First-principles data

tetragonal Sr₄Cu₄SOSe₂F₄ in I4mm
functional: SevenNet-l3i5 (machine-learned potential)
remark: doubtful: the cell and its end members may not have kept one structure
energy relative to the composition-weighted average of Sr<sub>2</sub>Cu<sub>2</sub>SSeF<sub>2</sub> and Sr<sub>2</sub>Cu<sub>2</sub>OSeF<sub>2</sub> in their P4mm forms: 0.466 meV atom⁻¹